DFT results

HfO2 [Pbca]
functional: r2SCAN
calculated density: 10.09 g/cm³
energy above the convex hull of competing phases: 10 meV/atom
cohesive energy (E_coh): 7.81 eV per atom
experiment: HfO2 (monoclinic, P21/c): cohesive energy 7.6959 eV per atom (0 K); HfO2 (phase not stated): density 10.2 g/cm³

Cu2InAlSe3S [P1]
functional: r2SCAN
calculated density: 5.04 g/cm³
energy above the convex hull of competing phases: 25 meV/atom
cohesive energy (E_coh): 3.73 eV per atom

BrO2Ta [Cmcm]
functional: r2SCAN
calculated density: 6.18 g/cm³
energy above the convex hull of competing phases: 22 meV/atom
cohesive energy (E_coh): 6.23 eV per atom

Ge4LaO12Sr3 [Im-3m]
functional: r2SCAN
calculated density: 6.39 g/cm³
energy above the convex hull of competing phases: 110 meV/atom
cohesive energy (E_coh): 5.43 eV per atom
DOS(E_F): 0.04 per eV per atom

Ca2P5Th4 [I4/mmm]
functional: r2SCAN
calculated density: 7.04 g/cm³
energy above the convex hull of competing phases: 65 meV/atom
cohesive energy (E_coh): 5.59 eV per atom
DOS(E_F): 0.50 per eV per atom

Au3GdO6 [P-3m1]
functional: r2SCAN
calculated density: 9.72 g/cm³
energy above the convex hull of competing phases: 9 meV/atom
cohesive energy (E_coh): 4.24 eV per atom

ScTi2W2MoC6 [P63/mmc]
functional: r2SCAN
calculated density: 8.99 g/cm³
energy above the convex hull of competing phases: 8 meV/atom
cohesive energy (E_coh): 7.28 eV per atom
DOS(E_F): 0.21 per eV per atom

BiCaO6ScTi [R3]
functional: r2SCAN
calculated density: 5.79 g/cm³
cohesive energy (E_coh): 6.00 eV per atom

Se3Sn2 [R-3m]
functional: vdW-DF-cx
calculated density: 6.20 g/cm³
energy above the convex hull of competing phases: 3 meV/atom
DOS(E_F): 0.38 per eV per atom

LaO2SmTe [P3m1]
functional: HSE06
calculated density: 6.99 g/cm³
energy above the convex hull of competing phases: 107 meV/atom

HgSb2 [Pna21]
functional: r2SCAN
calculated density: 6.86 g/cm³
energy above the convex hull of competing phases: 48 meV/atom
cohesive energy (E_coh): 1.80 eV per atom

CuF6GaLi2 [Pnnm]
functional: r2SCAN+D4
calculated density: 4.08 g/cm³
energy above the convex hull of competing phases: 91 meV/atom